DFT results

A Zn atom (bonded to 4 O at 1.87 to 2.15 Å) in InGaZnO4 in the amorphous phase (quenched, defect-free, sample ID 1) was studied in r2SCAN with semicore states (remark: such values missed their lab check; a learned potential made the glass), where its quadrupole coupling C_Q of ⁶⁷Zn equals 33.3 MHz.